compound; observed; functional; remark; calculated band-gap energy [eV]
cooperite (platinous sulfide); band gap = 0.64 eV (thermal gap); PBEsol; doubtful: two programs disagree under PBEsol; 0.46